formula & space group & theory & formation energy from the elements [eV/atom] \\
\hline
ordered Mg$_{0.875}$Zn$_{0.125}$ & P$\bar{6}$m2, no. 187 & PET-MAD-S 1.6 (machine-learned potential) & 0.00 \\